First-principles data

KSnF3(10-11) (R-3), 16.0 Å slab by HSE06 -> E_vac − E_VBM 5.73 eV